{"formula": "CaAgAs", "sg": "I4/mmm", "case": "on the lattice of CaLiAs", "xc": "GGA-PBEsol", "mean nearest-neighbor separation [Å]": 2.862, "mean bond length between the Ag site and its 8 nearest neighbours [Å]": 2.856}
{"formula": "AgAl2GaZn", "sg": "No. 107", "case": "on the lattice of MgZnGaAl2", "xc": "r²SCAN", "mean nearest-neighbor separation [Å]": 2.540, "mean bond length between the Ag site and its 16 nearest neighbours [Å]": 3.270}
{"formula": "Au2CuInSb2", "sg": "No. 115", "case": "on the lattice of AgAu2InSb2", "xc": "r²SCAN", "mean nearest-neighbor separation [Å]": 2.835, "mean bond length between the Cu site and its 4 nearest neighbours [Å]": 2.796}
{"formula": "HfRh3Ti2", "sg": "No. 123", "case": "on the lattice of Ti2NbRh3", "xc": "r²SCAN", "mean nearest-neighbor separation [Å]": 2.657, "mean bond length between the Hf site and its 12 nearest neighbours [Å]": 2.898}
{"formula": "Al2CrN3", "sg": "No. 12", "case": "on the lattice of Sc2CrN3", "xc": "GGA-PBEsol", "mean nearest-neighbor separation [Å]": 2.157, "mean bond length between the Al site and its 6 nearest neighbours [Å]": 2.169}
{"formula": "LiO8", "sg": "No. 5", "case": "-0.8% biaxial strain in the (001) plane", "xc": "r²SCAN", "remark": "doubtful", "mean nearest-neighbor separation [Å]": 1.318, "shortest bond length from O to its first coordination sphere [Å]": 1.206, "distance from O to its farthest first-shell neighbor [Å]": 1.232}
{"formula": "TiSi", "sg": "P4/mmm", "case": "on the lattice of TiAl", "xc": "r²SCAN", "mean nearest-neighbor separation [Å]": 2.815, "mean bond length between the Si site and its 12 nearest neighbours [Å]": 2.832}
{"formula": "LiLa2NbO6", "sg": "P21/c", "case": "+4.5% shear strain between [001] and [010]", "xc": "HSE", "mean nearest-neighbor separation [Å]": 2.075, "shortest bond length from Li to its first coordination sphere [Å]": 2.145, "distance from Li to its farthest first-shell neighbor [Å]": 2.260}